Simulation summary

A Pt interstitial defect (Pt<sub>i</sub>) in α-aluminum oxide (R-3c) (net spin moment: 0 μB for charge 0, 1 μB for charge -1, metastable defect configuration for charge 0) was studied in HSE06 + one-dimensional multiphonon theory (remark: one charge is never the lowest (negative U); one vibration describes it poorly; from an extrapolated curve; near or past the s-wave limit, so it only shows fast capture; such values missed their lab check badly, and real capture can be far faster), where its direct multiphonon capture cross-section at 300 K (electron capture at charge 0) equals 4.6e-14 cm², its direct multiphonon capture cross-section at 150 K (electron capture at charge 0) equals 3.8e-14 cm², its direct multiphonon capture cross-section at 450 K (electron capture at charge 0) equals 4.9e-14 cm², its direct multiphonon capture coefficient at 300 K (electron capture at charge 0) equals 8.6e-07 cm³/s and its activation energy of the capture cross-section near 300 K (electron capture at charge 0) equals 0.01 eV.
A P–vacancy defect pair (P<sub>Si</sub>–V<sub>Si</sub>) in 4H-silicon carbide (hk configuration on Si sites, total magnetic moment 1 μ_B for q = -2 and 0 μ_B for q = -3) was studied in HISS + one-dimensional multiphonon theory with HSE06 coupling (remark: such values missed their lab check badly, and real capture can be far faster), where its direct multiphonon capture cross-section at 300 K (electron capture at charge -2) equals 1.9e-20 cm².